Calculated properties

Ag2PbMnBr8 [P2/m] | r²SCAN+U+rVV10 | size of the spin moment per silver atom with spin-orbit interaction included 0.22 μB | size of the spin moment per manganese atom with spin-orbit interaction included 4.48 μB | net spin magnetic moment including spin–orbit interaction 3.40 μB per formula unit